Computed values

MoS2, 5 layers, AbA/CaC/BcB/AbA/BaB stacking, atomic planes listed from the bottom, A/B/C for anions and a/b/c for cations | rev-vdW-DF2 (remark: not checked against measurements; this method probably binds layers somewhat too strongly) | binding energy per interface between layers 22.69 meV Å⁻²
6-layer stack of BN in Ab Bc Ab Ca Ab Bc stacking, atomic planes listed from the bottom, A/B/C for anions and a/b/c for cations | optB86b-vdW (remark: not checked against measurements; this method probably binds layers somewhat too strongly) | binding energy per interface between layers 25.66 meV Å⁻²